Computed values

With r2SCAN+rVV10, we obtain for Fe substituting for Co (next to 8 Co and 4 Ir) in Ir3Co5 (I4/mmm) (1 in 20) a density of electronic states g(E) within roughly 0.4 eV on either side of the Fermi level of 1.018 states/eV per atom, an electron spin polarization in an energy window around E_F of -38.67 %, a total magnetic moment per cell of 50.01 μ_B and a maximum site-projected spin moment of 3.193 μ_B.